Computed values

Formula & Case & Functional & Remark & Result \\
\hline
reduced-density amorphous InGaZnO$_4$ (ρ = 4.75 g cm⁻³) & In atom (neighbours O at 2.16, 2.19, 2.19 and 2.29 Å; H at 1.72 Å; nearest metal Ga at 2.93 Å; 1.72 Å from the defect) at an O vacancy holding one H (charge -1; as H on metal; the missing O was bonded to 3 In; nearest metals In at 1.6 Å, In at 1.9 Å, In at 2.1 Å, Zn at 3.0 Å and Zn at 3.3 Å) & LAK on r2SCAN geometries & such values missed their lab check, which had only other elements; a learned potential made the glass; it may ionize in a larger cell; metals trap two of the electrons, and in HSE06 such forms are almost never as stable as charge +1; the sign means little, as η is near 1 & quadrupole coupling C_Q of ¹¹⁵In -412 MHz; field-gradient asymmetry η 0.93 \\
amorphous oxide with a metal composition of In:Ga:Zn = 10:1:1 & In atom (bonded to 6 O at 2.09 to 2.41 Å), defect-free, quenched sample 2 & HSE06 on r2SCAN geometries & such values missed their lab check, which had only other elements; a learned potential made the glass & quadrupole coupling C_Q of ¹¹⁵In 215 MHz \\
a-In$_2$O$_3$ & In atom (bonded to 5 O; to 6 O without the defect; 2.59 Å from the defect) at an O vacancy (charge +2; the missing O was bonded to 4 In; nearest metals In at 2.5 Å, In at 2.6 Å, In at 2.6 Å, In at 2.8 Å and In at 3.3 Å) & r²SCAN & such values missed their lab check, which had only other elements; a learned potential made the glass & quadrupole coupling C_Q of ¹¹⁵In 301 MHz; field-gradient asymmetry η 0.80 \\